Computed values

r2SCAN+rVV10 run on clean Cu(111), F atom (bonded to Ga, and to Cu of the surface; one of 2 alike) of intact adsorbed GaF3, surface coverage 1.14 nm⁻² finished: d(F–Ga) = 1.87 Å, bond length between adsorbate F and surface Cu = 2.07 Å, z − z(top heavy atom of the adsorbate-free surface) = 2.1 Å